Calculated properties

ordered Sn1.5Si0.5Se3O in C222
functional: MACE-MPA-0 (machine-learned potential)
formation energy: -0.46 eV/atom

Ta-Pt-Ga compound TaPt6Ga in P4/mmm, tantalum-site molybdenum, 1 of 4 replaced
functional: r2SCAN meta-GGA
lattice constant a: 3.946 Å
lattice constant c: 7.855 Å
mean distance from the doped site to its 12 nearest neighbours: 2.773 Å
change in volume per atom: -0.244 %

V3C2 in Cmcm, (010) surface, 13.9 Å film
functional: HSE06 hybrid DFT
density of states within about 0.2 eV of the Fermi level: 0.373 states/eV per atom

Ti-V-Ru compound TiV2Ru in F-43m, (110) face, 8.5 Å thick film
functional: r2SCAN+SOC
density of states within about 0.2 eV of the Fermi level: 1.178 states/eV per atom

Ti4Ni4Ge3Si in Pm, Zn substituting for Ni (site 1 of 4), 1 in 8
functional: r2SCAN meta-GGA
density of states within about 0.4 eV of the Fermi level: 0.549 states/eV per atom

Ti2W in P-3m1
functional: HSE06 hybrid DFT
density of states within about 0.4 eV of the Fermi level: 1.044 states/eV per atom

IrSbP in P2_1/c, (010) face, 6.2 Å thick film
functional: TM
ionization potential: 5.04 eV

titanium silicide TiSi in Cmmm, (100) face, 9.0 Å thick film
functional: v2-sregTM
density of states within about 0.2 eV of the Fermi level: 0.780 states/eV per atom